| crystal | symmetry | system | functional | remark | surface energy [J/m²] |
|---|---|---|---|---|---|
| BeBCN3(310) slab | C2221 | - | DFT (r2SCAN) | may be polar | 1.9 |
| Ta3AlSi5 | C2 | (001) surface | DFT-PBEsol | - | 2.5 |
| TiBeB(11-28) slab | P63/mmc | - | DFT (r2SCAN) | - | 3.2 |
| Mo3Ru(110) slab | Pm-3n | - | DFT (r2SCAN) | - | 3.1 |
| Ti2BN(011) slab | Pmma | - | DFT (r2SCAN) | - | 2.9 |
| Nb5Ru3(111) slab | Im-3m | - | DFT (r2SCAN) | - | 2.7 |
| Rb2Zn3Se4(001) slab | Ibam | - | DFT (r2SCAN) | - | 0.3 |
| LuSc2N(0001) slab | P63/mmc | - | DFT (r2SCAN) | - | 1.2 |